DFT results

We ran r2SCAN meta-GGA on Ca4Tl3Sn in P4/mmm and found that its shear modulus of elasticity is 20 GPa and its Young's modulus of elasticity is 52 GPa. When Ni<sub>3</sub>ThY<sub>3</sub>CsC<sub>9</sub> in Pmn2<sub>1</sub>, orthorhombic is calculated with r2SCAN meta-GGA, the shear modulus of elasticity is 40 GPa and the Young's modulus of elasticity is 106 GPa.